Calculated properties

When the (116) face of tetragonal Nb$_2$LaGe$_2$ (I4/mmm, #139) is calculated with r2SCAN, the work function Φ is 3.69 eV.
We ran r2SCAN+U on triclinic Fe$_3$MnBi$_4$O$_{12}$ (P1, #1) and found that its mass per unit volume is 8.27 g/cm³ and its energy relative to competing phases is 17 meV per atom.
We ran r2SCAN on the (111) face of tetragonal Ta$_2$FeO$_6$ (P4$_2$/mnm, #136) and found that its surface energy per unit area is 1.24 J/m².
When the (10-11) face of hexagonal ErFe6Ge6 (erbium iron germanide) (P6/mmm, no. 191) is calculated with r2SCAN, the work function Φ is 4.60 eV.